Calculated properties

Formula & Space group & System & Functional & Remark & Result & experiment \\
\hline
Cr3Si & Pm-3n & - & DFT (r2SCAN) & - & density of states within about 0.2 eV of the Fermi level 0.645 states/eV per atom & - \\
AgLi & I41/amd & - & DFT (LDA) & without LO-TO splitting & highest zone-center phonon 385 cm-1 & - \\
KAlSi & F-43m & - & PET-OMat-S (machine-learned potential) & - & volume 26 Å³/atom & - \\
cubic BAs & - & under biaxial strain of -1.2% in the (110) plane & PBEsol on HSE06 bands + SOC & - & electron mobility at 300 K (mean over directions) 1466 cm²/(V s); electron mobility at 300 K (in the strained plane, on average) 1005 cm²/(V s); electron mobility at 300 K (normal to the strained plane) 2386 cm²/(V s); hole mobility at 300 K (mean over directions) 3611 cm²/(V s); hole mobility at 300 K (in the strained plane, on average) 4400 cm²/(V s); hole mobility at 300 K (normal to the strained plane) 2031 cm²/(V s) & - \\
LaAuGe & P6_3mc & under biaxial strain of -1.5% in the (0001) plane & DFT (PBEsol) & doubtful & resistivity at 300 K 98 μΩ cm & - \\
YScGaN3 & P3m1 & on the lattice of YScInN3 & DFT (PBEsol) & - & mean distance to the nearest neighbour 2.300 Å; mean distance from the Ga site to its 6 nearest neighbours 2.273 Å & - \\
GaAlSb2 & P-4m2 & - & PET-OMAD-S (machine-learned potential) & - & elastic constant C44 36.45 GPa; Poisson's ratio (Hill average) 0.257; Vickers hardness (empirical estimate) 4.203 GPa; longitudinal speed of sound in a polycrystal 4.170 km/s; transverse speed of sound in a polycrystal 2.384 km/s; elastic Debye temperature 257.2 K & Al0.5Ga0.5Sb (alloy, F-43m): Knoop hardness = 335 kgf/mm², or 3.29 GPa (polycrystal) \\
CaCdC2O6 & R-3 & in the CaMgC2O6 lattice & DFT (PBEsol) & - & mean distance to the nearest neighbour 1.469 Å; mean distance from the Cd site to its 6 nearest neighbours 2.216 Å & - \\